{"compound": "an O vacancy with added S near the interface of amorphous Al2O3 on amorphous InGaZnO4", "system": "0.6 Å into the amorphous Al2O3 from interface 1", "method": "hybrid DFT (HSE06)", "remark": "one site in one model; shallow levels aren't counted; includes a wider rearrangement of the stack; its depth differs with its charge", "equilibrium charge state for E_F = E_VBM of a-InGaZnO4 [e]": 4, "most stable charge state when E_F lies at the CBM of a-InGaZnO4 [e]": 0.00}